- Ru7Rh (P-6m2): r2SCAN meta-GGA length of lattice vector a 2.706 Å, c-axis lattice parameter 17.13 Å
- InCuSiSe4 (C2, no. 5): HSE06 hybrid DFT length of lattice vector a 8.318 Å, lattice constant b 10.33 Å, c-axis lattice parameter 5.885 Å, theoretical density 4.850 g/cm^3, average nearest-neighbor distance 2.351 Å, average distance from Si to its 4 nearest neighbors 2.280 Å
- HfTiTe4 (P2/m), Y substituting for Hf, 1 in 4: r²SCAN+D3(BJ) length of lattice vector a 6.614 Å, lattice constant b 3.923 Å, c-axis lattice parameter 6.801 Å, average bond length at the dopant site (6 nearest neighbors) 2.994 Å, relative variation of the volume per atom 1.762 %
- gold copper gallium sulfide AuCu2GaS4 (I-42m, no. 121): r2SCAN meta-GGA length of lattice vector a 5.410 Å, c-axis lattice parameter 10.45 Å
- beryllium zinc telluride BeZnTe2, (010) surface slab, thickness ≈ 8 Å, indexed as {11-20} in the underlying hexagonal cell: DFT (PBEsol) length of lattice vector a 6.775 Å, lattice constant b 7.098 Å, average nearest-neighbor distance 2.431 Å, separation of the outermost nuclei along the surface normal 6.704 Å
- scandium copper selenide ScCuSe2 (P2/m, no. 10): DFT (PBEsol) length of lattice vector a 6.234 Å, lattice constant b 3.862 Å, c-axis lattice parameter 6.649 Å
- bismuth titanium oxide Bi2Ti2O7 (C2/m, no. 12): HSE06 hybrid DFT length of lattice vector a 7.511 Å, lattice constant b 8.697 Å, c-axis lattice parameter 5.149 Å, theoretical density 6.231 g/cm^3, average nearest-neighbor distance 1.886 Å, β angle of the conventional unit cell 97.48 deg
- TaS2 (R-3m), Mn substituting for Ta, 1 in 8: r²SCAN+rVV10 length of lattice vector a 3.395 Å, c-axis lattice parameter 35.74 Å, average bond length at the dopant site (6 nearest neighbors) 2.445 Å, relative variation of the volume per atom 0.482 %
- V-Pt-Pd compound VPt12Pd3 (P4/mmm, no. 123), iron replacing platinum (Fe_Pt) (site 2 of 5), dopant: Fe, 8.33%: DFT (PBEsol) length of lattice vector a 3.879 Å, c-axis lattice parameter 15.51 Å, average bond length at the dopant site (12 nearest neighbors) 2.710 Å, relative variation of the volume per atom -1.054 %
- wurtzite AlN (P6_3mc, no. 186): r2SCAN meta-GGA length of lattice vector a 3.107 Å, c-axis lattice parameter 4.979 Å; vs experimental value: a = 3.111, c = 4.978 Å
- barium indium telluride BaIn2Te4 (Cccm, no. 66), selenium replacing tellurium (SeTe) (site 1 of 2), 1 out of 16: HSE06 hybrid DFT length of lattice vector a 7.187 Å, lattice constant b 12.16 Å, c-axis lattice parameter 12.31 Å, average bond length at the dopant site (2 nearest neighbors) 2.630 Å, relative variation of the volume per atom -0.996 %
- AgYSSe (R-3m, no. 166), bromine replacing sulfur (BrS), 1 out of 8: r2SCAN meta-GGA length of lattice vector a 4.398 Å, c-axis lattice parameter 33.86 Å, average bond length at the dopant site (4 nearest neighbors) 2.924 Å, relative variation of the volume per atom 1.211 %
- Tl2O (R-3m), Hg substituting for Tl (site 2 of 2), 1 in 16: r²SCAN+rVV10 length of lattice vector a 3.528 Å, c-axis lattice parameter 36.83 Å, average bond length at the dopant site (3 nearest neighbors) 2.880 Å, relative variation of the volume per atom -2.231 %
- yttrium silver sulfide YAgS2 (P3m1, no. 156), zinc replacing silver (ZnAg), 1 out of 9: r2SCAN meta-GGA length of lattice vector a 4.016 Å, c-axis lattice parameter 6.615 Å, average bond length at the dopant site (4 nearest neighbors) 2.392 Å, relative variation of the volume per atom -1.112 %
- barium scandium gold selenide BaScAuSe3 (Cmcm, no. 63): r2SCAN meta-GGA length of lattice vector a 4.135 Å, lattice constant b 14.08 Å, c-axis lattice parameter 10.50 Å
- Sc-Zr-Ga compound Sc2ZrGa2 (P4/mbm, no. 127), tin replacing gallium (SnGa), 1 out of 12: r2SCAN meta-GGA length of lattice vector a 7.665 Å, c-axis lattice parameter 3.452 Å, average bond length at the dopant site (11 nearest neighbors) 3.045 Å, relative variation of the volume per atom 1.224 %
- Ba3MoO6 (R-3): r2SCAN meta-GGA length of lattice vector a 10.30 Å, c-axis lattice parameter 12.00 Å, theoretical density 5.452 g/cm^3, average nearest-neighbor distance 2.149 Å, average distance from Mo to its 6 nearest neighbors 1.943 Å
- Ca2N (R-3m): r2SCAN meta-GGA length of lattice vector a 3.591 Å, c-axis lattice parameter 19.30 Å; vs experimental value: a = 3.638 Å (anti-CdCl2 type)
- tin platinum selenide Sn2PtSe6 (P-31m, no. 162), phosphorus replacing selenium (PSe), 1 out of 18: r²SCAN+rVV10 length of lattice vector a 6.556 Å, c-axis lattice parameter 6.008 Å, average bond length at the dopant site (3 nearest neighbors) 2.517 Å, relative variation of the volume per atom -1.438 %
- trirutile Ta2ZnO6, ruthenium replacing zinc (RuZn), 1 out of 4: HSE06 hybrid DFT length of lattice vector a 4.770 Å, c-axis lattice parameter 9.106 Å, average bond length at the dopant site (6 nearest neighbors) 2.111 Å, relative variation of the volume per atom 0.148 %
- AlAgClBr3 (P1, no. 1): HSE06 hybrid DFT (remark: doubtful: the cell may not be fully relaxed) length of lattice vector a 6.189 Å, lattice constant b 6.289 Å, c-axis lattice parameter 6.905 Å, theoretical density 3.257 g/cm^3
- Sr2GeS4 (P2_1/m, no. 11), lead replacing strontium (PbSr) (site 2 of 2), 1 out of 8: DFT (PBEsol) length of lattice vector a 6.675 Å, lattice constant b 6.597 Å, c-axis lattice parameter 8.150 Å, average bond length at the dopant site (6 nearest neighbors) 2.997 Å, relative variation of the volume per atom 0.054 %
- magnesium gallium tin nitride MgGa2SnN4 (Pm, no. 6), phosphorus replacing nitrogen (PN) (next to 3 Ga and 1 Mg), 1 out of 16: HSE06 hybrid DFT length of lattice vector a 5.393 Å, lattice constant b 3.340 Å, c-axis lattice parameter 5.798 Å, average bond length at the dopant site (4 nearest neighbors) 2.316 Å, relative variation of the volume per atom 3.798 %
- Ta-Pd-Cu compound TaPdCu4 (F-43m, no. 216): r2SCAN meta-GGA length of lattice vector a 6.746 Å
- Pt2NiAl4 (R-3m): r2SCAN meta-GGA length of lattice vector a 4.193 Å, c-axis lattice parameter 20.37 Å, theoretical density 8.941 g/cm^3, average nearest-neighbor distance 2.538 Å, minimum atomic pair distance r_min 2.526 Å
- Al2PAs (P-6m2, no. 187), sulfur replacing arsenic (SAs), 1 out of 9: r2SCAN meta-GGA length of lattice vector a 3.655 Å, c-axis lattice parameter 5.848 Å, average bond length at the dopant site (6 nearest neighbors) 2.610 Å, relative variation of the volume per atom -0.533 %
- Sr3Zn2Sn4 (C2/m), Sb substituting for Sn (3-fold site), 1 in 12: DFT (PBEsol) length of lattice vector a 11.94 Å, lattice constant b 4.663 Å, c-axis lattice parameter 9.046 Å, average bond length at the dopant site (3 nearest neighbors) 2.987 Å, relative variation of the volume per atom 0.094 %
- Ge7Si3 (I-4m2, no. 119), gallium replacing germanium (GaGe) (site 3 of 4), 1 out of 21: r2SCAN meta-GGA length of lattice vector a 3.946 Å, c-axis lattice parameter 28.15 Å, average bond length at the dopant site (4 nearest neighbors) 2.431 Å, relative variation of the volume per atom 0.071 %
- ZrHf3S2Se6, 2D sheet: r2SCAN meta-GGA length of lattice vector a 3.755 Å, lattice constant b 12.98 Å, separation of the outermost nuclei along the surface normal 3.221 Å
- MgBeSe2 (I-42d), I substituting for Se, 1 in 16: r2SCAN meta-GGA length of lattice vector a 5.684 Å, c-axis lattice parameter 10.76 Å, average bond length at the dopant site (2 nearest neighbors) 2.815 Å, relative variation of the volume per atom 1.970 %
- PdNi6 (R-3m), Co substituting for Ni (site 2 of 3), 4.17% Co: DFT (PBEsol) length of lattice vector a 2.521 Å, c-axis lattice parameter 42.47 Å, average bond length at the dopant site (12 nearest neighbors) 2.477 Å, relative variation of the volume per atom 0.055 %
- Be2ZnTe3 (Cc), Ag substituting for Zn, 1 in 6: r2SCAN meta-GGA length of lattice vector a 7.130 Å, lattice constant b 12.34 Å, c-axis lattice parameter 7.109 Å, average bond length at the dopant site (4 nearest neighbors) 2.716 Å, relative variation of the volume per atom 0.428 %